{"formula": "Cs2SnF6", "sg": "Fm-3m", "xc": "HSE12", "calculated width of the largest electronic gap close to E_F [eV]": 8.717, "calculated highest occupied to lowest unoccupied eigenvalue gap [eV]": 8.717}
{"formula": "ZnK2Si2O6", "sg": "C2221", "xc": "r²SCAN-L", "calculated width of the largest electronic gap close to E_F [eV]": 4.251, "calculated highest occupied to lowest unoccupied eigenvalue gap [eV]": 4.251}